PBEsol on r²SCAN+rVV10 geometries gives a free-standing (101) slab of polar orthorhombic (Pca21) HfO₂ with 6 cation layers (polar axis along c, 1×2 supercell, 1 O²⁻ transferred from the negative to the positive surface per 73 Å²) (remark: not checked against measurements; the bare film is only metastable) a (E − E_bare)/N for N charge pairs placed on the film's surfaces of -1.797 eV.
PBEsol on r²SCAN+rVV10 geometries predicts that an isolated slab with 6 metal-atom layers built from bulk antipolar Pbca ZrO₂ in the (001) orientation (indices for (a, b, c) = (10.1, 5.3, 5.1) Å, 5 H₂O(ads) per 53 Å² on each side) (remark: the same calculation in r2SCAN+rVV10 missed its lab check; the bare film is only metastable) has an E_ads per H₂O on the clean slab (negative if exothermic) of -1.423 eV.
LDA on r²SCAN+rVV10 geometries gives a free-standing (011) slab of polar orthorhombic (Pca21) Hf₀.₅Zr₀.₅O₂ with 6 cation layers (1 × (F⁻ adsorbate on the positive side, substitutional F at an O site on the negative side) per 37 Å² cell, Hf and Zr occupying alternate planes, polar along c) (remark: not checked against measurements; the bare film is only metastable) a per-pair energy of placing charges on the bare film's surfaces by reaction with HF and elimination of H₂O (negative means energetically favourable) of -4.230 eV.